DFT results

At the GAM level, HfNbCN (R3m) shows a DOS within ~0.2 eV of E$_F$ of 0.343 states/eV per atom and a mean Fermi velocity ⟨v$_F$⟩ of 6.435 10⁵ m/s.